DFT results

With r2SCAN, we obtain for a vacancy on the Si site near the SiO₂-on-4H-SiC(1-100) interface (3.7 Å into the 4H-SiC from interface 1, at a site bonded to 4 C) (remark: one site in one model; the same calculation in HSE06 missed its lab check) an ε(-1/-2) − E_VBM, 4H-SiC of 1.88 eV and an ε(-2/-3) − E_VBM, 4H-SiC of 2.50 eV.